Simulation summary

Task: estimate the B2GP-PLYP-D3(BJ)//ωB97X-D3(BJ) result for the gas-phase dissociative ionization e⁻ + TiCpBr3 → TiCpBr2⁺ + Br + 2 e⁻ (remark: not checked against measurements).
Answer: thermodynamic threshold energy at 0 K 10.64 eV